Computed values

LaPdZn2 (Cmcm) by r2SCAN -> lanthanum 5d density of states at the Fermi energy per eV per lanthanum atom 0.81, lanthanum 4f density of states at the Fermi energy per eV per lanthanum atom 0.11, palladium 4d density of states at the Fermi energy per eV per palladium atom 0.12, zinc 3d density of states at the Fermi energy per eV per zinc atom 0.008
K2HoNpO6 (No. 225) by HSE06 (remark: 4f levels left out) -> theoretical direct gap Eg^dir 3.08 eV, theoretical energy gap including spin-orbit interaction 2.73 eV, theoretical minimum vertical band gap in the presence of SOC 2.73 eV
K2Cu2OsO6 (No. 166) by r2SCAN+U -> volume per atom 14.0 Å³ per atom
LaAlO3 (P-1) by r2SCAN -> average net Bader charge per La atom 2.21 e, average net Bader charge per Al atom 2.54 e, average net Bader charge per O atom -1.58 e
CsLiCuBr4 (No. 2) by r2SCAN+rVV10 shifted to the HSE06 gap -> n(589 nm) at 14° from the a axis 2.14, refractive index (589 nm, 16° from c) 2.23, 589 nm refractive index along an indicatrix axis inclined at 18° to b 2.33
Mn4O(PO4)2 (P21/c) by r2SCAN+U shifted to the HSE06 gap -> refractive index n (λ → ∞) 1.75, electronic contribution to the dielectric constant 3.06, index of refraction n for 589 nm light 1.77, Δn (long-wavelength limit) 0.010, birefringence (λ = 589 nm) 0.010, Abbe number (νd) 48
EuZrSi3O9 (No. 188) by r2SCAN -> Js 0.43 T
NaCaPuCl6 (No. 163) by r2SCAN+rVV10 -> energy above the convex hull 42 meV/atom, atomisation energy per atom 4.15 eV per atom, ρ_calc 3.44 g/cc, ΔEf with SOC -2.477 eV per atom